Simulation summary

We ran PBE on tetragonal FeCo3PtNi3 in No. 115 (uniaxially strained by +0.8% along [001]) and found that its magnetic moment is 1.24 Bohr magnetons per atom.
We ran PBEsol on a sheet of ordered InSe0.5S0.5 (remark: doubtful) and found that its EA is 4.41 eV.